DFT results

| Compound | Symmetry | Case | Functional | Result | experimental value |
|---|---|---|---|---|---|
| Ce3MnC3 | Cmcm | - | r²SCAN | largest atom-resolved magnetic moment 1.61 μB; μ_0M 0.00 T; magnitude of the spin polarization at the Fermi level 0.00 %; energy change from FM to the most stable non-FM ordering -13 meV per magnetic atom | - |
| ReNbSi | No. 189 | - | PBEsol | shear modulus of elasticity 126 GPa; Young's modulus of elasticity 326 GPa | - |
| K2Mn3Fe2O10 | C2/m | (001) surface | r2SCAN+U | ionization potential 2.85 eV | - |
| zinc chromate(VI) | No. 63 | temperature: 300 | r²SCAN | largest eigenvalue of κ_lat (r2SCAN, phonon BTE, T = 300 K) 6.23 W/m·K; r2SCAN-BTE orientationally averaged lattice thermal conductivity at 300 K in the isotopically pure limit 4.71 W/m·K; relative weight of four-phonon processes in the scattering of heat-conducting phonons at 300 K (r2SCAN Boltzmann transport) 7.9 %; cutoff MFP giving half of the total lattice thermal conductivity at 300 K by the BTE with the r2SCAN meta-GGA 18.8 nm; phononic thermal conductivity κ_ph parallel to the crystallographic a axis at 300 K from the BTE at the r2SCAN level 6.23 W/m·K; r2SCAN lattice thermal conductivity κ_L in the b direction at 300 K from the phonon Boltzmann equation 4.03 W/m·K | - |
| NaSbTeO₆ | No. 150 | - | r2SCAN+rVV10 | volumetric mass density 5.65 g/cm^3; E_hull (compound itself excluded from the hull) 15 meV/atom; energy of cohesion 4.12 eV atom⁻¹ | - |
| trechmannite (AgAsS₂) | - | temperature: 300 | r2SCAN+rVV10 | largest eigenvalue of κ_lat (r2SCAN, phonon BTE, T = 300 K) 0.66 W/m·K; r2SCAN-BTE orientationally averaged lattice thermal conductivity at 300 K in the isotopically pure limit 0.64 W/m·K; relative weight of four-phonon processes in the scattering of heat-conducting phonons at 300 K (r2SCAN Boltzmann transport) 15.9 %; cutoff MFP giving half of the total lattice thermal conductivity at 300 K by the BTE with the r2SCAN meta-GGA 22.9 nm; phononic thermal conductivity κ_ph parallel to the crystallographic a axis at 300 K from the BTE at the r2SCAN level 0.66 W/m·K; r2SCAN lattice thermal conductivity κ_L in the b direction at 300 K from the phonon Boltzmann equation 0.66 W/m·K | - |
| sodium tantalum oxide | No. 167 | - | r2SCANh | computed band gap 4.06 eV | NaTaO3 (orthorhombic perovskite, Pnma): band gap 4.0 eV |
| Ta₃BiS₆ | No. 182 | temperature: 300 | r²SCAN | relative weight of four-phonon processes in the scattering of heat-conducting phonons at 300 K (r2SCAN Boltzmann transport) 7.2 %; cutoff MFP giving half of the total lattice thermal conductivity at 300 K by the BTE with the r2SCAN meta-GGA 55.4 nm | - |